Calculated properties

Compound; Space group; System; Theory; Remark; Result
Mo2WZrS8; #156; -; DFT (LDA); -; density of states within about 0.4 eV of the Fermi energy 0.146 states/eV per atom
GaPd4Y5(110); #123; slab thickness = 4.9 Å; DFT-PBEsol; -; density of states within about 0.2 eV of the Fermi energy 0.736 states/eV per atom
AgScBaS2Se; #63; -; vdW-DF-C09; doubtful: it includes the strain energy of another functional's geometry; ΔHf -1.7 eV/atom
RhNbAs2; #62; Au replacing Rh, on 1 of 8 sublattice sites; WC; -; density of states within about 0.4 eV of the Fermi energy 0.408 states/eV per atom